Compound & Symmetry & System & Functional & Remark & Result & experiment \\
\hline
trilithium hexafluoroferrate (Li3FeF6) & P-31m, #162 & - & vdW-DF-C09 & - & maximum spin magnetic moment on a single atom 4.165 μ_B & - \\
InGaS2 & R3m & neutral S vacancy (next to 3 Ga), 28-atom cell, from the pure elements & MACE-MPA-0+D3(BJ) (machine-learned potential) & - & defect formation energy 3.17 eV & - \\
(100)-oriented In5N4As surface & Imm2, #44 & 5.5-Å-thick slab & AM05 & doubtful: it includes the strain energy of another functional's geometry & specific surface energy 1.01 J/m2 & - \\
BaSi6N8O & Imm2, #44 & neutral Si vacancy defect (next to 4 N), 32 atoms/cell & DFT-r2SCAN & - & total magnetic moment per cell 4 μ_B & - \\
CdZnW2O8 & P2, #3 & neutral O vacancy defect (site 1 of 4), 24 atoms/cell & HSE06@PBE & - & calculated widest band gap in the vicinity of the Fermi level 2.406 eV; calculated gap between the highest occupied and lowest unoccupied levels 2.406 eV & - \\
NiPt5GeSi5 & Pm, #6 & - & DFT-r2SCAN & doubtful: it includes the strain energy of another functional's geometry & mixing enthalpy with respect to Pm Ni6GeSi5 and Pm Pt6GeSi5 21.32 meV atom⁻¹ & - \\
(10-10)-oriented TiNbRu4Al2 surface & R-3m, #166 & 3.7-Å-thick slab & DFT-PBE & - & D(E) averaged from about 0.2 eV below to about 0.2 eV above E_F 0.958 states/eV per atom & - \\
(001)-oriented IrPd2NiGe2 surface & P-4m2, #115 & 6.4-Å-thick slab & DFT-r2SCAN & doubtful: it includes the strain energy of another functional's geometry & specific surface energy 1.36 J/m2 & - \\
ScGe2SbSe5 & P3m1 & sheet, 2 layers & DFT-HSE06 & doubtful: the step to a band edge, which was taken from another method's bands, may not hold here & WF 6.43 eV & - \\
PbMgSeTe & R3m, #160 & neutral Mg self-interstitial, 28-atom host supercell, chemical potentials taken from the elemental phases & DFT-PBEsol & - & defect formation energy 1.36 eV & - \\
manganese(II) metavanadate (MnV2O6) & C2/m, #12 & neutral O self-interstitial, 27-atom host supercell, chemical potentials taken from the elemental phases & DFT-PBEsol & - & defect formation energy 1.24 eV & - \\
YMnSi & P4/nmm & - & DFT-PBEsol & - & cell volume per atom 17.7 A^3/atom & - \\
rock-salt rubidium fluoride & - & - & DFT-r2SCAN & - & calculated widest band gap in the vicinity of the Fermi level 6.366 eV; calculated gap between the highest occupied and lowest unoccupied levels 6.366 eV & band gap 10.3 eV (NaCl structure) \\
zinc-blende SiGe & F-43m & - & WC & - & bulk modulus 82 GPa & - \\
GdYGe2 & Amm2, #38 & - & PET-OMat-S (machine-learned potential) & - & bulk modulus 68 GPa & - \\
(010)-oriented monoclinic zirconium(IV) oxide surface & P21/c, #14 & 10.4-Å-thick slab & DFT-PBE & doubtful: the cell's symmetry or starting geometry may have kept it from a lower structure & electron affinity (EA) 1.61 eV & ZrO2 (phase not stated): electron affinity 2.07 eV \\